Compound & Space group & Case & Functional & Result \\
\hline
Fe₂CoAl₂Ga₂ & Fmmm, orthorhombic & -4.5% biaxial strain in the (001) plane & AM05 & electronic density of states near the Fermi level (within about 0.2 eV) 0.508 states/eV per atom \\
CsBaAs & P6̄2m, hexagonal & - & SevenNet-0 (machine-learned potential) & volume 41.6 Å³/atom \\
SnMoS4 & P2/m & - & LDA & electronic density of states near the Fermi level (within about 0.2 eV) 0.410 states/eV per atom \\
Li₁₀Zn₄O₉ & P4₂/nmc, tetragonal & - & rigid-ion Morse (force field) & volume 9.6 Å³/atom \\
Sc2ZnGeO5 & P3m1 & - & B3PW91 & absorption edge at α = 10 μm⁻¹ 4.021 eV; reflectance R at λ = 589 nm 15.69 %; index of refraction n for 589 nm light 2.312; k at 589 nm 0.000; index of refraction n for 193 nm light 2.777; k at 193 nm 1.067 \\
Pt₃Ni₄ & Immm, orthorhombic & spins ferromagnetic & PBEsol & electronic density of states near the Fermi level (within about 0.4 eV) 1.508 states/eV per atom; spin polarization ratio near the Fermi energy -38.47 %; max. atomic spin moment m_s 0.672 μ_B \\
Zr₃W & Immm, orthorhombic & - & WC & electronic density of states near the Fermi level (within about 0.2 eV) 1.082 states/eV per atom; Fermi-surface average of v_F 3.653 10⁵ m/s \\
CoPt₂Pd₂ & I4/mmm, tetragonal & at 15 GPa & r2SCAN & total magnetic moment per atom 0.73 Bohr magnetons per atom \\